First-principles data

| Crystal | Space group | System | Theory | Remark | Result |
|---|---|---|---|---|---|
| HfZr$_{3}$O$_{8}$ | Pmm2, #25 | $\mathrm{Nb_{Zr}}$ center (site 2 of 2), 1-in-6 replacement | DFT (PBEsol) | - | theoretical widest DOS gap near the Fermi level E$_{F}$ 3.386 eV; theoretical highest occupied to lowest unoccupied eigenvalue gap 0.000 eV |
| Ga$_{2}$AlAs$_{3}$ | P1, #1 | neutral $\mathrm{V_{Ga}}$ center (site 4 of 4), 24-atom supercell | DFT (r2SCAN) | - | theoretical widest DOS gap near the Fermi level E$_{F}$ 0.955 eV; theoretical highest occupied to lowest unoccupied eigenvalue gap 0.000 eV |
| Fe2Se3O9 | P63/m | neutral O interstitial, 28-atom cell | hybrid DFT (HSE06) | not the ground state | theoretical widest DOS gap near the Fermi level E$_{F}$ 2.824 eV; theoretical highest occupied to lowest unoccupied eigenvalue gap 2.824 eV; total magnetic moment per cell 20 Bohr magnetons; maximum atom-resolved spin moment 4.222 Bohr magnetons |
| Mg2ZnCl6 | - | sheet | HSE06@PBE | - | theoretical widest DOS gap near the Fermi level E$_{F}$ 6.260 eV; theoretical highest occupied to lowest unoccupied eigenvalue gap 6.260 eV |